Calculated properties

hexagonal AlAsCaO(11$\bar{2}$0) surface (P6$_{3}$mc, #186), film thickness 7.8 Å by HSE06 => calculated minimum direct band gap 3.007 eV